formula	space group	case	theory	remark	result
cristobalite-like germanium(IV) selenide	I-42d, no. 122	Sb replacing Se, with the pure elements as reservoirs	HSE	not checked against measurements	defect formation energy with EF halfway between the VBM and CBM 1.46 eV; stable charge state q at midgap EF 0.00 e; E_f(q = +1, EF = E_VBM) 0.62 eV; E_f(q = 0, EF = E_VBM) 1.46 eV; E_f(q = -1, EF = E_VBM) 3.14 eV
ZrRuAs	P-62m, no. 189	r2SCAN structure	r²SCAN + spin-orbit coupling	-	ρλ along the a axis at constant λ 35.8 ×10⁻¹⁶ Ω m²; (ρ₀λ)_c, constant mean free path 8.00 ×10⁻¹⁶ Ω m²; resistivity times electron mean free path (same λ for all states, from the directional mean of the conductivity) 16.6 ×10⁻¹⁶ Ω m²
the gas-phase dissociative ionization e⁻ + SnMe2Et → SnMe2 + C2H5⁺ + 2 e⁻	-	-	PBE0-D3(BJ)//ωB97X-D3(BJ)	not checked against measurements	thermodynamic threshold (T = 0 K) 9.65 eV
gas-phase reaction WF5(NCO) → WF5 + NCO	-	-	PBE0-D3(BJ)	not checked against measurements	bond dissociation enthalpy, ΔH_298 363.1 kJ/mol; ΔS of reaction at T = 298 K and p = 1 bar 195 J/(mol K)
the aqueous cleavage of the Ge-Si bond of Ge(OSiH3)2(SiH3)-SiH3 (a cluster model of SiGe under its native oxide) by OH⁻	-	3 further explicit waters, etchant at 1 mol/L, associative path	ωB97M-V/C-PCM//B3LYP-D4	this method missed its lab check; no saddle was found, so a constrained structure stands in for it	Gibbs free energy change ΔG on going from the separated reactants to the second TS (Ge–Si scission) at 25 °C 63.0 kJ/mol
free pair of neutral cesium and hafnium atoms	-	lowest electronic state found, head-on collision, by centre-of-mass energy	scalar-relativistic ωB97M-V	not checked against measurements	minimum approach distance at an energy of 300 eV 1.009 Å; minimum approach distance at an energy of 1000 eV 0.749 Å; minimum approach distance at an energy of 3000 eV 0.552 Å
MoOF2 on Mo(110) with 10.7 preadsorbed O atoms per nm²	-	1.12 nm² cell	rev-vdW-DF2	the layer rearranges into a higher form than its reference, and a lower one may exist; an adsorbed state may be short-lived; the layer has a lower arrangement that the search missed	shortest adsorbate-surface Mo-Mo bond length 2.45 Å; shortest F–Mo bond length between adsorbate and surface 2.21 Å; shortest O–Mo bond length between adsorbate and surface 2.12 Å; longest intra-adsorbate Mo-F bond length 1.99 Å; internal Mo-O bond length of the adsorbate 1.86 Å
α-cristobalite SiO2 (101) with silanol number αOH = 4.9 nm⁻² (single silanols)	-	C atom (in C9H24HfN3; bonded to 2 H, N and C; one of 3 alike) of the adsorbed product of the step O-H* + Hf(NEtMe)4 → O-Hf(NEtMe)3* + HNEtMe, coverage 0.61 per nm²	r²SCAN+rVV10	the product may have lower forms	length of the C–H bond 1.10 Å; length of the C–N bond 1.45 Å; bonded C–C distance 1.52 Å; height above the topmost non-hydrogen atom of the adsorbate-free surface 2.6 Å
bare TiN(100)	-	reaction [C6H5N]H* + Ru(EtCp)(dmpd) → [C6H5N]Ru(EtCp)* + Hdmpd (Ru(EtCp)(dmpd) = (2,4-dimethylpentadienyl)(ethylcyclopentadienyl)ruthenium) at a full inhibitor layer of aniline (bound by aniline → C6H6N* + ½ H2; 4.5 per nm²), 1.78 nm² cell, gas at 10 Pa	transition-state theory on rev-vdW-DF2//r²SCAN+rVV10	not checked against measurements; from a constrained structure, not a true saddle; its electronic state is in doubt; with estimated vibrations	log10 of the surface reaction rate constant relative to the adsorbed state, k in s⁻¹, T = 250 °C -56.0
free pair of neutral gallium and iodine atoms	-	lowest electronic state found, relative to the separate atoms	scalar-relativistic Hartree-Fock	not checked against measurements	E_int at R = 2.2 Å -1.544 eV
gas-phase dissociative electron attachment e⁻ + SiMeBr3 → SiBr3 + CH3⁻	-	-	B2GP-PLYP-D3(BJ)//ωB97X-D3(BJ)	not checked against measurements	thermodynamic threshold (T = 0 K) 3.80 eV
aqueous-phase GeH2(OH)-TeGeH3	-	before any attack on the bond shown by the dash	ωB97M-V/SMD//B3LYP-D4	-	Wiberg bond order (WBO) of the germanium–tellurium bond to the leaving group 1.01; net atomic charge of the germanium centre from intrinsic atomic orbitals 0.75 e; leaving-tellurium IAO charge -0.18 e; energy of the highest occupied molecular orbital -8.332 eV; lowest unoccupied MO energy (orbital may be spatially diffuse) 0.651 eV
(2×1)-reconstructed Si(100) carrying one Cl on every dimer atom	-	etch step (*Si)SiCl3 + HCl(g) → *SiH + SiCl4(g) (HCl breaking the last Si-Si back bond; once the site has reacted with 2 Cl2; Ge in place of one of the site's Si neighbours), 1.18 nm² cell	rev-vdW-DF2//r²SCAN+rVV10	not checked against measurements; includes the strain of a crowded layer; other bonds change too	ΔE (separated reactants → separated products) -2.70 eV; reaction energy from the separated reactants to the adsorbed products, before desorption -3.01 eV; reaction energy of the product desorption step 0.31 eV
clean AlN(10-10)	-	F atom (in F3Si; bonded to Si; one of 2 alike) of reacted SiF4 (split into F3Si (on Al and N) and F (on Al)), coverage 1.08 per nm²	r²SCAN on r²SCAN+rVV10 geometries	other products may be lower	ground-state Bader charge of F -0.83 e; final-state Bader charge of F, including the core-hole charge 0.00 e; Bader electrons gained by the adsorbate upon core-hole creation (overestimates the charge transfer) 0.17
O_i in a-In2O3	-	charge -1, with O bonded to In at 2.13 Å, In at 2.22 Å, In at 2.24 Å, In at 2.57 Å	r²SCAN	a learned potential made the glass	Bader charge of that O -1.00 e
a-InGaZnO4 at a low density of 5.53 g/cm³	-	O atom (bonded to 1 Ga and 2 Zn at 1.76 to 1.97 Å), defect-free, quenched sample 7	HSE06 on r²SCAN geometries	such values missed their lab check; a learned potential made the glass; the sign means little, as η is near 1	¹⁷O QCC (C_Q) 5.26 MHz